Calculated properties

r²SCAN with spin–orbit coupling gives free carriers (electrons) in CrMgO₄ (#12) (remark: The electrons are so heavy that they may hop rather than move in bands, which the calculation assumes) a S (600 K, doping 1e+18 cm⁻³) of -797 uV/K, a S (600 K, doping 1e+19 cm⁻³) of -599 uV/K, a S (600 K, doping 1e+20 cm⁻³) of -400 uV/K and a S (600 K, doping 1e+21 cm⁻³) of -202 uV/K.

HSE06 with spin–orbit coupling gives free carriers (electrons) in Al₂GaTe₃ (#12) a S (600 K, doping 1e+18 cm⁻³) of -633 uV/K, a S (600 K, doping 1e+19 cm⁻³) of -435 uV/K, a S (600 K, doping 1e+20 cm⁻³) of -246 uV/K and a S (600 K, doping 1e+21 cm⁻³) of -97 uV/K.

HSE06 with spin–orbit coupling predicts that free carriers (electrons) in gamma0-MgLi₂SiO₄ has a S (600 K, doping 1e+18 cm⁻³) of -496 uV/K, a S (600 K, doping 1e+19 cm⁻³) of -301 uV/K and a S (600 K, doping 1e+20 cm⁻³) of -126 uV/K.

HSE06 with spin–orbit coupling gives free carriers (electrons) in Lu₃BC₃ (#63) a S (600 K, doping 1e+18 cm⁻³) of 7 uV/K, a S (600 K, doping 1e+19 cm⁻³) of 6 uV/K, a S (600 K, doping 1e+20 cm⁻³) of 4 uV/K and a S (600 K, doping 1e+21 cm⁻³) of -23 uV/K.

HSE06 with spin–orbit coupling gives hole carriers in Mg₇Ba₆F₂₆ (#71) (remark: The holes are so heavy that they may hop rather than move in bands, which the calculation assumes) a S (600 K, doping 1e+18 cm⁻³) of 759 uV/K, a S (600 K, doping 1e+19 cm⁻³) of 560 uV/K, a S (600 K, doping 1e+20 cm⁻³) of 362 uV/K and a S (600 K, doping 1e+21 cm⁻³) of 162 uV/K.

HSE06 with spin–orbit coupling gives free carriers (electrons) in luzonite-type In₀.₇₅Ga₀.₂₅As (#215) a S (600 K, doping 1e+18 cm⁻³) of -181 uV/K and a S (600 K, doping 1e+19 cm⁻³) of -68 uV/K.

r²SCAN with spin–orbit coupling predicts that free carriers (electrons) in YLiS₂ (#166) has a S (600 K, doping 1e+18 cm⁻³) of -612 uV/K, a S (600 K, doping 1e+19 cm⁻³) of -414 uV/K, a S (600 K, doping 1e+20 cm⁻³) of -223 uV/K and a S (600 K, doping 1e+21 cm⁻³) of -75 uV/K.

HSE06 with spin–orbit coupling predicts that free carriers (electrons) in BaSbO₂Cl (#63) has a S (600 K, doping 1e+18 cm⁻³) of -636 uV/K, a S (600 K, doping 1e+19 cm⁻³) of -438 uV/K, a S (600 K, doping 1e+20 cm⁻³) of -243 uV/K and a S (600 K, doping 1e+21 cm⁻³) of -69 uV/K.

r²SCAN with spin–orbit coupling predicts that hole carriers in hexagonal-diamond Ge (#194) (remark: The undoped crystal's own electrons and holes change the coefficient by 10 μV/K or more up to 10¹⁹ per cm³ at 300 K, up to 10¹⁹ at 600 K and up to 10²⁰ at 900 K, and the second set's often at heavier doping and lower temperature too. Those values, of which some even have their sign reversed, hang on the gap, and on giving electrons and holes the same relaxation time. r2SCAN can close a real gap. HSE06 gives these bands a gap of 0.29 eV) has a S (600 K, doping 1e+18 cm⁻³) of -99 uV/K, a S (600 K, doping 1e+19 cm⁻³) of 17 uV/K and a S (600 K, doping 1e+20 cm⁻³) of 120 uV/K.

r²SCAN with spin–orbit coupling predicts that electrons in Sc2(SeO3)2(SeO4) (P21/c) (remark: The electrons are so heavy that they may hop rather than move in bands, which the calculation assumes) has a S (600 K, doping 1e+18 cm⁻³) of -750 uV/K, a S (600 K, doping 1e+19 cm⁻³) of -552 uV/K, a S (600 K, doping 1e+20 cm⁻³) of -353 uV/K and a S (600 K, doping 1e+21 cm⁻³) of -154 uV/K.

HSE06 with spin–orbit coupling predicts that hole carriers in ordered CdTe₀.₈Se₀.₂ (#156) has a S (600 K, doping 1e+18 cm⁻³) of 455 uV/K, a S (600 K, doping 1e+19 cm⁻³) of 268 uV/K, a S (600 K, doping 1e+20 cm⁻³) of 141 uV/K and a S (600 K, doping 1e+21 cm⁻³) of 57 uV/K.

r²SCAN with spin–orbit coupling gives free carriers (electrons) in SrSiN₂ (#14) a S (600 K, doping 1e+18 cm⁻³) of -538 uV/K, a S (600 K, doping 1e+19 cm⁻³) of -346 uV/K, a S (600 K, doping 1e+20 cm⁻³) of -191 uV/K and a S (600 K, doping 1e+21 cm⁻³) of -98 uV/K.